DFT results

| Crystal | System | Theory | Remark | Result |
|---|---|---|---|---|
| perovskite compound LaScO$_3$ | stress-free, space group Pnma | r2SCAN+rVV10 | not checked against measurements | O contribution to the valence band maximum 0.95; scandium character of the conduction-band-edge states 0.58; lanthanum character of the conduction-band-edge states 0.38 |
| Sr$_4$Ti$_3$O$_{10}$ in the Ruddlesden-Popper structure | (001) film at -2% biaxial strain, space group Cmce | r2SCAN+rVV10 | not checked against measurements | O contribution to the valence band maximum 0.97; titanium character of the conduction-band-edge states 0.95 |
| Ruddlesden-Popper Ca3Ti2O7 | (001) film at +2% biaxial strain, space group Cmc21 | r2SCAN+rVV10 | not checked against measurements | O contribution to the valence band maximum 0.96; titanium character of the conduction-band-edge states 0.90; oxygen character of the conduction-band-edge states 0.07 |
| perovskite SrTiO3 with 1 Y for Ti and 1 interstitial H in 8 formula units | lowest arrangement found, stress-free, space group P1 | r2SCAN+rVV10 | not checked against measurements | O contribution to the valence band maximum 0.96; titanium character of the conduction-band-edge states 0.94 |
| TiO$_2$ (rutile phase, 8-f.u. supercell, 1 Ti replaced with Si) | (001) film at 0% biaxial strain, space group C2/m | r2SCAN+rVV10 | not checked against measurements | O contribution to the valence band maximum 0.98; titanium character of the conduction-band-edge states 0.92; oxygen character of the conduction-band-edge states 0.07 |
| perovskite compound CaHfO$_3$ | stress-free, space group Pnma | r2SCAN+rVV10 | not checked against measurements | O contribution to the valence band maximum 0.94; Hf contribution to the valence band maximum 0.05; hafnium character of the conduction-band-edge states 0.84; calcium character of the conduction-band-edge states 0.08; oxygen character of the conduction-band-edge states 0.08 |
| perovskite-phase SrTiO$_3$ with Ba occupying 1 of the Sr sites in 4 formula units | stress-free, space group Pm | r2SCAN+rVV10 | not checked against measurements; a lower form of the perovskite cell exists | O contribution to the valence band maximum 0.99; titanium character of the conduction-band-edge states 0.93 |
| (111) SrTiO$_3$/LaScO$_3$ perovskite SL | 2 and 2 cation planes in turn, stress-free, space group P1 | r2SCAN+rVV10 | not checked against measurements | O contribution to the valence band maximum 0.95; titanium character of the conduction-band-edge states 0.80; oxygen character of the conduction-band-edge states 0.09; scandium character of the conduction-band-edge states 0.06 |
| Ba$_2$TiO$_4$ in the Ruddlesden-Popper structure | (001) film at 0% biaxial strain, space group Fmm2 | r2SCAN+rVV10 | not checked against measurements | O contribution to the valence band maximum 0.93; Ba contribution to the valence band maximum 0.06; titanium character of the conduction-band-edge states 0.94; oxygen character of the conduction-band-edge states 0.05 |
| perovskite SrTiO3 | (001) film at 0% biaxial strain, space group Cc | r2SCAN+rVV10 | not checked against measurements; its symmetry isn't settled | O contribution to the valence band maximum 0.98; titanium character of the conduction-band-edge states 0.93 |
| Sr$_2$TiO$_4$ in the Ruddlesden-Popper structure | (001) film at +3% biaxial strain, space group Fmm2 | r2SCAN+rVV10 | not checked against measurements; functionals give different space groups | O contribution to the valence band maximum 0.98; titanium character of the conduction-band-edge states 0.91; oxygen character of the conduction-band-edge states 0.05 |
| anatase TiO$_2$ supercell of 8 formula units with 2 Ti replaced by Lu and 1 O vacancy | lowest arrangement found, stress-free, space group P1 | r2SCAN+rVV10 | not checked against measurements; the anatase cell is probably only metastable; the anatase cell is partly reconstructed; 4f levels left out | O contribution to the valence band maximum 0.90; Ti contribution to the valence band maximum 0.07; titanium character of the conduction-band-edge states 0.94; oxygen character of the conduction-band-edge states 0.05 |
| anatase-type TiO$_2$ containing 1 interstitial Li and 1 Ti-site Al for every 8 formula units | lowest arrangement found, stress-free, space group P222 | r2SCAN+rVV10 | not checked against measurements | O contribution to the valence band maximum 0.97; titanium character of the conduction-band-edge states 0.98 |
| anatase-type TiO$_2$ containing 2 interstitial H and 1 Ti-site Be for every 8 formula units | lowest arrangement found, stress-free, space group P1 | r2SCAN+rVV10 | not checked against measurements | O contribution to the valence band maximum 0.96; titanium character of the conduction-band-edge states 0.97 |
| SrHfO$_3$-based perovskite alloy with 1 Ta on the Hf sublattice and 1 N on the O sublattice per 8 formula units | lowest arrangement found, stress-free, space group P1 | r2SCAN+rVV10 | not checked against measurements | O contribution to the valence band maximum 0.47; N contribution to the valence band maximum 0.38; Ta contribution to the valence band maximum 0.09; Hf contribution to the valence band maximum 0.05; tantalum character of the conduction-band-edge states 0.44; hafnium character of the conduction-band-edge states 0.42 |
| anatase-phase TiO$_2$ with 1 Ti replaced by Ca and 2 O replaced by F in a cell of 16 formula units | lowest arrangement found, stress-free, space group P-4m2 | r2SCAN+rVV10 | not checked against measurements | O contribution to the valence band maximum 0.94; titanium character of the conduction-band-edge states 0.98 |